Calculated properties

Within PBEsol, the Zr4WZn3 (1 1 0) surface in P4/mmm, no. 123 (t_film = 4.7 Å) is found to have a calculated band gap of 0.00 eV.